First-principles data

[optB88-vdW] Ba2TiMoO6 in I4/mmm, S substituting for O, 1 in 18 (remark: doubtful: it includes the strain energy of another functional's geometry): substitutional energy = 4.27 eV